Simulation summary

According to RPBE on r2SCAN+rVV10 geometries, a wurtzite Al0.67Sc0.33N(0001) film sandwiched between two Pt(111) electrodes under short-circuit boundary conditions (8 cation planes thick, ordered alloy with zigzag chains of the rarer cation, fcc Pt strained to fit the film, abrupt single-domain model, with 2/3 N added for each outermost cation at its top interface, polarized toward the top interface) (remark: not checked against measurements) has an electric field in the film perpendicular to the interfaces (positive in the polarisation direction) of 2.1 MV/cm. At the LDA on r2SCAN+rVV10 geometries level, the Pt(001)/P4mm-BaTiO3(001)/Pt(001) junction in short circuit (17-cation-layer film, TiO2 termination, biaxial epitaxial strain of -3%, fcc-Pt strained to the film lattice, abrupt monodomain model) (remark: not checked against measurements; a band edge is near the Fermi level in r2SCAN+rVV10, so carriers may spill into the film) shows an electric field in the film perpendicular to the interfaces (positive in the polarisation direction) of -1.8 MV/cm. According to PBEsol on r2SCAN+rVV10 geometries, a ferroelectric Pca2_1 Hf0.5Zr0.5O2(111) film sandwiched between Ru(0001) electrodes under short-circuit conditions (tFE = 6 cation layers, ordered cations, hcp-Ru strained to the FE lattice, abrupt monodomain model, P vs. cubic fluorite, 1/2 extra O per outermost cation at the FE/top electrode interface, Pup state) (remark: not checked against measurements) has an electric field in the film perpendicular to the interfaces (positive in the polarisation direction) of 3.3 MV/cm. At the TASK on r2SCAN+rVV10 geometries level, the Pt(001)/P4mm-PbTiO3(001)/Pt(001) junction in short circuit (17 cation planes thick, ending in PbO, fcc Pt strained to fit the film, abrupt single-domain model, with La in place of all the outermost cations at its top interface, polarized toward the top interface) (remark: not checked against measurements; carriers spilled into the film in r2SCAN+rVV10, so barriers and fields reflect a pinned band edge, not the interface) shows an electric field in the film perpendicular to the interfaces (positive in the polarisation direction) of -5.5 MV/cm. According to RPBE on r2SCAN+rVV10 geometries, a wurtzite Al0.67Sc0.33N(0001) film sandwiched between two Nb(110) electrodes under short-circuit boundary conditions (8 cation monolayers, alloy ordered with zigzag chains of the minor cation, misfit taken up by straining the bcc Nb, atomically abrupt interfaces, no domain walls) (remark: not checked against measurements; the electrode is strained by up to 5.1%) has an electric field in the film perpendicular to the interfaces (positive in the polarisation direction) of 0.5 MV/cm. According to r2SCAN+rVV10, the W(001)/Pca2_1-Hf0.5Zr0.5O2(001)/W(001) junction in short circuit (8-cation-layer monodomain ordered-alloy film, abrupt interfaces, body-centered cubic tungsten strained to match, cubic fluorite as the polarization reference) (remark: not checked against measurements; the electrode is strained by up to 5.2%) has an electric field in the film perpendicular to the interfaces (positive in the polarisation direction) of 1.1 MV/cm. According to r2SCAN+rVV10, a shorted capacitor of polar (Pca21) Hf0.5Zr0.5O2 (001) between Mo(110) electrodes (8 cation planes thick, ordered alloy, bcc Mo strained to fit the film, abrupt single-domain model, polarization counted from cubic fluorite, with 1/2 O added and 1/2 H added for each outermost cation at its top interface, polarized away from the top interface) (remark: not checked against measurements) has an electric field in the film perpendicular to the interfaces (positive in the polarisation direction) of -2.3 MV/cm. At the RPBE on r2SCAN+rVV10 geometries level, the SrVO3(001)/Pca2_1-ZrO2(001)/SrVO3(001) heterostructure in short circuit with SrO electrode termination at both interfaces (8 cation planes thick, cubic perovskite SrVO3 strained to fit the film, abrupt single-domain model, polarization counted from cubic fluorite) (remark: not checked against measurements; the electrode is strained by up to 6.3%; sensitive to spin) shows an electric field in the film perpendicular to the interfaces (positive in the polarisation direction) of 1.4 MV/cm. At the r2SCAN+rVV10 level, a short-circuited SrRuO3/PbTiO3/SrRuO3 (001) capacitor with a tetragonal P4mm film and SrO-terminated electrodes (17 cation layers, TiO2-terminated, -3% biaxial strain, cubic perovskite SrRuO3 strained to match the film, abrupt interfaces, single domain) (remark: not checked against measurements; sensitive to spin; carriers spilled into the film in r2SCAN+rVV10, so barriers and fields reflect a pinned band edge, not the interface) shows an electric field in the film perpendicular to the interfaces (positive in the polarisation direction) of -8.1 MV/cm. At the r2SCAN+rVV10 level, a shorted capacitor of monoclinic (P21/c) HfO2 (001) between Ti-ended TiN(111) electrodes (8 cation planes thick, clamped to the polar phase's lattice, twofold axis a along the polar phase's long axis, rock-salt TiN strained to fit the film, abrupt single-domain model) (remark: not checked against measurements) shows an absolute value of the out-of-plane field Ez in the film of 0.1 MV/cm. According to r2SCAN+rVV10, a shorted capacitor of wurtzite Al0.75Sc0.25N (0001) between Zr-ended ZrB2(0001) electrodes (8 cation planes thick, ordered alloy with zigzag chains of the rarer cation, AlB2-type ZrB2 strained to fit the film, abrupt single-domain model) (remark: not checked against measurements; carriers spilled into the film in r2SCAN+rVV10, so barriers and fields reflect a pinned band edge, not the interface) has an electric field in the film perpendicular to the interfaces (positive in the polarisation direction) of 11.3 MV/cm. At the r2SCAN+rVV10 level, a shorted capacitor of polar (Pca21) HfO2 (001) between Si-ended NiSi2(001) electrodes (8 cation planes thick, fluorite-type NiSi2 strained to fit the film, abrupt single-domain model, polarization counted from cubic fluorite) (remark: not checked against measurements; the electrode is strained by up to 6.7%; an electrode reconstructed) shows an electric field in the film perpendicular to the interfaces (positive in the polarisation direction) of -1.7 MV/cm. According to r2SCAN+rVV10, a ferroelectric Pca2_1 Hf0.5Zr0.5O2(001) film sandwiched between Hf(0001) electrodes under short-circuit conditions (tFE = 8 cation layers, ordered cations, hcp-Hf strained to the FE lattice, abrupt monodomain model, P vs. cubic fluorite) (remark: not checked against measurements; the electrode is strained by up to 5.1%) has an electric field in the film perpendicular to the interfaces (positive in the polarisation direction) of 2.2 MV/cm. At the PBEsol on r2SCAN+rVV10 geometries level, the SrVO3(001)/Pca2_1-HfO2(001)/SrVO3(001) heterostructure in short circuit with SrO electrode termination at both interfaces (8 cation planes thick, cubic perovskite SrVO3 strained to fit the film, abrupt single-domain model, polarization counted from cubic fluorite) (remark: not checked against measurements; the electrode is strained by up to 7.2%; sensitive to spin) shows an electric field in the film perpendicular to the interfaces (positive in the polarisation direction) of 2.6 MV/cm. According to r2SCAN+rVV10, a shorted capacitor of polar (Pca21) ZrO2 (001) between N-ended WN(0001) electrodes (8 cation planes thick, NiAs-type WN strained to fit the film, abrupt single-domain model, polarization counted from cubic fluorite) (remark: not checked against measurements; the electrode is strained by up to 6.8%; an electrode reconstructed) has an electric field in the film perpendicular to the interfaces (positive in the polarisation direction) of 9.4 MV/cm. At the r2SCAN+rVV10 level, a shorted metal/Al0.67Sc0.33N/metal structure ((0001)-oriented wurtzite film, Ti(0001) electrodes) (t = 8 cation layers, cation-ordered alloy (minority species in zigzag chains), Ti (hcp) strained to lattice-match the film, monodomain state) (remark: not checked against measurements; an electrode reconstructed; an interface reacted) shows an electric field in the film perpendicular to the interfaces (positive in the polarisation direction) of 1.6 MV/cm. According to PBEsol on r2SCAN+rVV10 geometries, ferroelectric orthorhombic (Pca2_1) ZrO2(001) sandwiched between short-circuited Si-terminated NiSi2(001) electrodes (film thickness 8 cation planes, fluorite-structured NiSi2 strained in-plane to match the film, atomically sharp interfaces, single-domain state, P measured from cubic fluorite) (remark: not checked against measurements; the electrode is strained by up to 5.8%; an electrode reconstructed) has an electric field in the film perpendicular to the interfaces (positive in the polarisation direction) of -0.4 MV/cm. According to RPBE on r2SCAN+rVV10 geometries, an MFM capacitor at V = 0 (film: Pca21 HfO2 (001), both electrodes: NbN (111) with Nb termination) (8 cation layers thick, NbN (NaCl structure) strained to the film's in-plane lattice, single-domain state, abrupt interfaces, polarization zero at cubic fluorite) (remark: not checked against measurements) has an electric field in the film perpendicular to the interfaces (positive in the polarisation direction) of 3.5 MV/cm. According to PBEsol in Quantum ESPRESSO on r2SCAN+rVV10 geometries, a wurtzite GaN(0001) film sandwiched between two Pd(111) electrodes under short-circuit boundary conditions (tFE = 8 cation layers, Pd (FCC) strained to match the FE, single domain, abrupt metal/FE interfaces) (remark: not checked against measurements) has an electric field in the film perpendicular to the interfaces (positive in the polarisation direction) of -1.3 MV/cm. At the TASK on r2SCAN+rVV10 geometries level, t-PbTiO3(001) (space group P4mm) between Ru-terminated RuAl(001) electrodes in short circuit (17 cation planes with TiO2 outermost, RuAl (structure type CsCl) strained to the film's in-plane cell, sharp-interface monodomain model) (remark: not checked against measurements; the electrode is strained by up to 8.0%; carriers spilled into the film in r2SCAN+rVV10, so barriers and fields reflect a pinned band edge, not the interface) shows an electric field in the film perpendicular to the interfaces (positive in the polarisation direction) of -3.5 MV/cm. At the RPBE on r2SCAN+rVV10 geometries level, a shorted capacitor of wurtzite ZnO (0001) between O-ended RuO2(101) electrodes (8 cation planes thick, rutile RuO2 strained to fit the film, abrupt single-domain model) (remark: not checked against measurements; carriers spilled into the film in r2SCAN+rVV10, so barriers and fields reflect a pinned band edge, not the interface) shows an electric field in the film perpendicular to the interfaces (positive in the polarisation direction) of -6.3 MV/cm. According to TASK on r2SCAN+rVV10 geometries, a wurtzite Al0.67Sc0.33N(0001) film sandwiched between two Al(111) electrodes under short-circuit boundary conditions (8 cation planes thick, ordered alloy with zigzag chains of the rarer cation, fcc Al strained to fit the film, abrupt single-domain model, with 1/3 O added for each outermost cation at its top interface, polarized toward the top interface) (remark: not checked against measurements; an electrode reconstructed) has an electric field in the film perpendicular to the interfaces (positive in the polarisation direction) of -0.9 MV/cm. According to TASK on r2SCAN+rVV10 geometries, a short-circuited SrRuO3/BaTiO3/SrRuO3 (001) capacitor with a tetragonal P4mm film and SrO-terminated electrodes (17 cation planes thick, ending in TiO2, cubic perovskite SrRuO3 strained to fit the film, abrupt single-domain model, with Al in place of all the outermost cations at its top interface, polarized toward the top interface) (remark: not checked against measurements; sensitive to spin) has an electric field in the film perpendicular to the interfaces (positive in the polarisation direction) of 0.3 MV/cm. At the r2SCAN+rVV10 level, the Cr(001)/P4mm-PbTiO3(001)/Cr(001) junction in short circuit (PbO-terminated film of 17 cation planes, bcc Cr electrodes coherently strained to the film, sharp interfaces, monodomain) (remark: not checked against measurements; carriers spilled into the film in r2SCAN+rVV10, so barriers and fields reflect a pinned band edge, not the interface) shows an electric field in the film perpendicular to the interfaces (positive in the polarisation direction) of 0.5 MV/cm. At the RPBE on r2SCAN+rVV10 geometries level, a shorted capacitor of wurtzite GaN (0001) between N-ended ZrN(111) electrodes (8 cation planes thick, rock-salt ZrN strained to fit the film, abrupt single-domain model) (remark: not checked against measurements; carriers spilled into the film in r2SCAN+rVV10, so barriers and fields reflect a pinned band edge, not the interface) shows an electric field in the film perpendicular to the interfaces (positive in the polarisation direction) of 6.1 MV/cm.